Calculated properties

Task: estimate the r²SCAN + T-matrix and Boltzmann transport result for In substituting for Ga (In_{Ga}) in GaSb-I (defect charge q = 0, n_def = 1 × 10^20 cm^-3, T = 300 K, RTA solution) (remark: this method missed its lab check).
Answer: phonon frequency (below which 50% of the heat is carried) 1.1 THz and phonon mean free path (below which 50% of the heat is carried) 560 nm